compound & space group & case & theory & calculated E_gap [eV] & lab value \\
\hline
MgRh6Pt & No. 12 & under 2.5 GPa & rMS-RPBEl & 0.00 & - \\
CuHf2Sb3 & No. 115 & - & HSE12+SOC & 0.00 & - \\
C2H8FN4O4P & No. 9 & under 1.5 GPa & HSE06+D3(BJ) & 6.61 & - \\
tetrataenite (NiFe) & - & - & LDA (VWN) & 0.00 & - \\
Cd2MgS2Se & No. 44 & - & DFT (PBEsol) & 1.48 & - \\
LaScAl2O6 & P4/mmm & +0.75% shear strain between [100] and [001] & r2SCAN meta-GGA & 2.38 & - \\
Ag2O & R-3m & +2.4% biaxial strain in the (0001) plane & vdW-DF2 & 0.00 & unstrained Ag2O (Pn-3m): band gap = 1.2 eV (approximate value) \\
Au2Ag2Ga & No. 63 & - & r2SCAN meta-GGA & 0.00 & - \\
Bi2SbS2 & No. 12 & lattice parameters set to Bi2AsS2 values & LAK & 0.49 & - \\
Sb2Ga2SSe5 & No. 164 & - & HSE06+D3(BJ) & 0.00 & - \\
CaPt3CuB & No. 191 & - & OFR2 & 0.00 & - \\
Fe2Co2Ga & No. 166 & - & HSE03 & 0.00 & - \\
BaLaFe2O6 & No. 123 & - & HSE06 hybrid DFT & 0.00 & - \\
K2AuCuSe2 & No. 12 & lattice parameters set to Rb2AuCuSe2 values & HSE06 hybrid DFT & 2.29 & - \\
Mg3HgZn4Se8 & No. 156 & -3% equibiaxial strain in (0001), other strain components zero & DSH & 2.03 & - \\
Pb4Ga4GeS12 & P-421c & +1.2% biaxial strain in the (001) plane & DD-PBE0 & 3.25 & unstrained Pb4Ga4GeS12 (tetragonal, P-421c): band gap = 2.35 eV (approximate) \\